hybrid DFT (HSE06) gives Ti in an interstitial position in diamond cubic silicon in Fd-3m, No. 227 (charge +1, spin 3/2, about Td symmetry, nucleus: Si with 4 Si at 2.35 to 2.36 Å, 5.95 Å from the atom with the most spin, mean of 12 alike) (remark: the isotropic part lacks core polarization) an isotropic ²⁹Si hyperfine parameter A_iso of -2.35 MHz and a ²⁹Si anisotropic hyperfine parameter b (with A∥ = a + 2b) of -0.17 MHz.